First-principles data

optB86b-vdW predicts that β-Mo<sub>2</sub>N has a bulk modulus of 312 GPa. As measured, Mo2N (phase not stated) has a bulk modulus of 301 GPa.